When HfZr₂Ag [No. 123] (+1% biaxial strain in the (110) plane) is calculated with LAK, the electronic density of states near the Fermi level (within about 0.2 eV) is 0.765 states/eV per atom and the average v_F is 2.760 10⁵ m/s. When Ti₅Te₄ [No. 87] (+1.6% biaxial strain in the (100) plane) is calculated with DFT-r2SCAN, the electronic density of states near the Fermi level (within about 0.2 eV) is 0.753 states/eV per atom, the E(ε) − E(0) is 2.266 meV/atom and the average in-plane stress (σ_xx + σ_yy)/2 (tensile > 0) is 1.159 GPa.